Calculated properties

Calculations on AlGaB2N4 [Amm2] (-1% uniaxial strain along [001]) with HSE06@PBE yield a calculated minimum direct band gap of 4.499 eV. With HSE06@PBE, we obtain for tetragonal ordered Cs$_{0.5}$Rb$_{1.5}$HBr [No. 139] a calculated minimum direct band gap of 3.898 eV. Calculations on trigonal ordered Sc$_{0.5}$Al$_{0.5}$N [No. 156] with GW (G₀W₀@PBEsol) yield a calculated minimum direct band gap of 4.555 eV. With HSE06@PBE, we obtain for trigonal Al$_{3}$P$_{2}$As [No. 156] (+3.38% [11$\bar{2}$0]/[1$\bar{1}$00] shear strain) a calculated minimum direct band gap of 3.064 eV.